{"compound": "reaction of adsorbed TaH with adsorbed H to give adsorbed Ta and adsorbed H2 on the Si-terminated (10-12) surface of TaSi2", "method": "rev-vdW-DF2", "Ta-H distance in the transition state (breaking bond) [Å]": 2.46, "H-H distance in the transition state (forming bond) [Å]": 1.00, "magnitude of the transition state's imaginary frequency (rigid slab) [cm-1]": 118, "net Bader charge on the adsorbate in the transition state [e]": 0.30, "zero-point correction to the forward barrier [eV]": -0.05}
{"compound": "TaHI4_ads → TaI4_ads + H_ads on aluminum-terminated Al3Ta(110)", "method": "rev-vdW-DF2", "Ta-H distance in the transition state (breaking bond) [Å]": 2.56, "magnitude of the transition state's imaginary frequency (rigid slab) [cm-1]": 192, "net Bader charge on the adsorbate in the transition state [e]": -2.61, "zero-point correction to the forward barrier [eV]": -0.08}